First-principles data

N-doped Σ5 (310)[001] symmetric tilt grain boundary in fcc Rh, interstitial solute, areal density 1.09 nm⁻² | r2SCAN | closest N-Rh approach: 1.95 angstrom | Bader charge qB of the N impurity: -0.85 e | expansion normal to the boundary relative to the clean boundary: 0.07 angstrom